Compound  Method  Remark  Result
Re on a BeTe(110) substrate  r2SCAN with HSE06 band edges  this method failed a lab check: a barrier's change between two contacts on one III–V crystal; this method failed a lab check: a barrier's change between two nitrides or other such compounds on Si or Ge  n-type Schottky barrier 1.38 eV; p-type Schottky barrier 1.03 eV
a-Al$_2$Si$_2$O$_7$/1L WS$_2$ heterojunction  r2SCAN with hybrid band edges  a learned potential made the glass; this method failed its lab check  conduction band offset (Al$_2$Si$_2$O$_7$ minus WS$_2$) 2.26 eV; valence band offset (barrier for holes from WS$_2$ into Al$_2$Si$_2$O$_7$) 4.204 eV